LAK ΔSCF on r²SCAN geometries predicts that an In atom (neighbours O at 2.04, 2.06, 2.07 and 2.12 Å; nearest metal Zn at 3.31 Å; 2.55 Å from the defect) at an O vacancy (charge +2; the missing O was bonded to 3 In and 1 Ga; nearest metals Ga at 2.1 Å, In at 2.4 Å, In at 2.4 Å, In at 2.6 Å and In at 3.1 Å) in amorphous InGaZnO4 of low density (5.53 g/cm³) (remark: not checked against measurements; a learned potential made the glass; without the cell's charged background, about 0.2 eV higher per unit of positive charge) has an E<sub>B</sub>(In 3d) − ⟨E<sub>B</sub>(In 3d, defect-free film)⟩ of 0.79 eV.